Compound  Space group  System  Theory  Remark  Result
a free-standing (112) film of 8 cation layers cut from tetragonal (P42/nmc) Hf0.5Zr0.5O2  -  indexed on a 3.6 × 3.6 × 5.2 Å cell, Hf and Zr in alternate planes, with 5 H2O taken up on each face per 37 Å² cell  LDA on r2SCAN+rVV10 geometries  the same calculation in r2SCAN+rVV10 missed its lab check; it may have no barrier to the lower form; only metastable  surface energy σ (mean of both faces, relative to the crystal and free H2O at 0 K) -1.45 J/m^2
single adatom of W on Cu(111) with one quarter of its top-layer sites taken by Sb  -  -  transition-state theory on RPBE with r2SCAN+rVV10's prefactor  not checked against measurements; the adatom is metastable, as it's lower once it enters or rearranges the surface; functionals disagree on its spin; the added element's arrangement is assumed  hopping rate per path in the easiest direction at 25 °C 4600 s⁻¹; hopping rate per path in the easiest direction at 100 °C 290000 s⁻¹; hopping rate per path in the easiest direction at 250 °C 3.2e+07 s⁻¹; hopping rate per path in the easiest direction at 400 °C 4.4e+08 s⁻¹
polar orthorhombic Pca21 phase of ZrO2 in which aluminum replaces 6.25% of the cations, filling consecutive cation planes normal to c one at a time, and 1.56% of the oxygen atoms are removed for charge balance  -  zero stress, Zr30Al2O63 supercell, lowest-energy unconstrained polarization switching path found for 32 formula units  DFT-LDA  not checked against measurements  energy barrier for polarization reversal 29.4 meV per formula unit
the gas-phase protolysis Rh(EtCp)(cod) + N2H4 → Rh(NH2NH)(cod) + EtCpH  -  EtCpH: 1-ethylcyclopentadiene, cod: 1,5-cyclooctadiene  transition-state theory with Eckart tunneling on r2SCAN-D4//ωB97X-D3(BJ)  the same calculation in ωB97M-V missed its lab check on rates  log10 of the high-pressure-limit rate constant (cm³ molecule⁻¹ s⁻¹) at 100 °C -28.2; log10 of the high-pressure-limit rate constant (cm³ molecule⁻¹ s⁻¹) at 200 °C -25.3; log10 of the high-pressure-limit rate constant (cm³ molecule⁻¹ s⁻¹) at 300 °C -23.4; log10 of the high-pressure-limit rate constant (cm³ molecule⁻¹ s⁻¹) at 400 °C -22.1
Si-Br cleavage in Si(SiH3)3-Br by F⁻ (halogen-etched Si cluster model, aqueous)  -  microsolvated with 1 extra H2O, 1 mol·L⁻¹ etchant, associative (via adduct)  ωB97M-V/C-PCM//B3LYP-D4  this method missed its lab check; no saddle was found, so a constrained structure stands in for it; in ωB97M-V/SMD it lies below a neighboring minimum, so is no barrier from that side; with so few waters the separated reactants lie too high, so the etchant seems too reactive  activation free energy from the separated reactants to the first transition state (Si–F bond formation) at 25 °C 20.6 kJ/mol
aminated monoclinic HfO2(001), with 3.8 bridging NH2 and 3.8 bridging OH per nm², then modified (NH2 replaced by Cl: 3.8 per nm²)  -  recoil ejection of HfCl from the surface, whole-group outward normal kick of HfCl (shared ligands counted), surface bonds 5 Hf-O + 1 Cl-Hf, Hf depth 2.26 Å below the highest atom, 1.06 nm² cell at 0 K  r2SCAN meta-GGA  -  mean Hf-O bond length between it and the substrate before the kick 2.10 Å; pre-recoil Cl–Hf bond distance between the kicked species and the surface 3.06 Å; intragroup Hf-Cl bond length before the kick 2.45 Å; group Bader charge q_Bader before recoil 1.90 e; Bader charge on the kicked Hf atom before the kick 2.58 e; mean Bader charge ⟨q_Hf⟩ of its bonding partners before the recoil 2.61 e
Al3Os2  I4/mmm  freestanding [110]-oriented nanowire, 0.99 nm in diameter,, Al15Os10 per period, 25 atoms in total  RPBE on rescaled r2SCAN geometries  this method missed its lab check on elements' work functions; partly reconstructed from the ideal cut  work function Φ 4.27 eV
α-cristobalite SiO2(101) surface with 4.9 single silanol groups per nm²  -  band of the bend of OH bonded to two Hf (the lower in wavenumber of 2 such; one mode per cell) at the reacting site after the step Hf-O-H* + Hf(NMe2)4 → Hf-O-Hf(NMe2)3* + HNMe2 (earlier: HfCl4 binds at O-H and loses Cl as HCl, then H2O replaces the grafted group's Cl with OH, releasing HCl (three times)), A_cell = 1.6 nm²  r2SCAN+rVV10  not checked against measurements; the product may have lower forms  IR intensity per cell from the dynamic dipole normal to the surface 43 km/mol
shorted FeCAP made of (001)-oriented Pca21 Hf0.5Zr0.5O2 and W(110) electrodes  -  8 cation planes thick, ordered alloy, bcc W strained to fit the film, abrupt single-domain model, polarization counted from cubic fluorite, with Ta in place of the metal of the electrode's first plane at its top interface, polarized toward the top interface, planes counted from the interface that the polarization points away from  r2SCAN+rVV10  not checked against measurements  average Bader charge of the cations in cation plane 1 2.44 e; average Bader charge of the cations in cation plane 2 2.67 e; average Bader charge of the cations in cation plane 3 2.67 e; average Bader charge of the cations in cation plane 4 2.67 e; average Bader charge of the cations in cation plane 5 2.67 e; average Bader charge of the cations in cation plane 6 2.67 e
one sulfur atom introduced into the amorphous Ti42Si8N50 structure  -  in one cell, at the highest saddle of the easiest endless path, with nearby atoms Ti 2.36, Ti 2.54, N 2.55, Ti 2.56, N 2.64, Ti 2.67, Ti 2.74, Ti 2.98 Å away  r2SCAN meta-GGA  a learned potential made the glass; no mode is imaginary here, as the unstable one also moves the host  lowest of the three local vibrational mode (LVM) frequencies of S in the frozen host 234 cm⁻¹; frozen-host S vibrational frequency ν_2 (second of three in ascending order) 260 cm⁻¹; vibrational frequency ν_max of S (highest of 3 modes, fixed host) 380 cm⁻¹
first transition state in the aqueous cleavage of the Si-N bond of SiCl(OH)2-NHSiH3 (a cluster model of nitride with leftover Cl) by water (helped by NH3)  -  3 further explicit waters, etchant at 1 mol/L, associative path; at this point: Si-O forms and 2 H transfers  B3LYP-D4/C-PCM  -  Si–N_LG distance (LG: leaving group) 1.718 Å; unsigned wavenumber of the imaginary mode 369 cm⁻¹; incipient Si–O bond length 1.929 Å; forming bond–leaving group bond angle 88 degrees
HI adsorbed on a silicon-terminated Mo3Si(110) slab precovered with 5.9 iodine atoms per nm²  -  lateral cell area: 1.35 nm²  RPBE//rev-vdW-DF2  the same calculation in rev-vdW-DF2 missed its lab check on clean surfaces; an adsorbed state may be short-lived; it binds differently on the clean surface  adsorption energy penalty vs. the clean surface (positive = weaker binding) 0.10 eV